DFT results

According to r²SCAN+rVV10, EuAtBr in #62 has a mean Bader basin volume (Eu) of 21.7 Å³, a mean Bader basin volume (At) of 46.0 Å³ and a mean Bader basin volume (Br) of 32.5 Å³.

At the r²SCAN+rVV10 level, Cs₂Cd₂Te₂S in #12 shows a bulk over shear modulus of 2.02, a longitudinal sound speed of 2.66 km/s, a transverse sound speed of 1.45 km/s, a mean sound speed of 1.62 km/s, a Debye temperature of 145 K and a minimum lattice thermal conductivity of 0.28 W/(m K).

At the r²SCAN shifted to the HSE06 gap level, SrCaAg₂F₆ in #14 shows a refractive index at long wavelengths of 1.55, an electronic permittivity of 2.41, a refractive index at 589 nm of 1.57, a birefringence at long wavelengths of 0.010, a birefringence at 589 nm of 0.011 and a Abbe number of 60.

At the r²SCAN+rVV10 level, Ba₂InBi₂ in #127 shows a mean interband ε2 from 800 to 2500 nm of 16.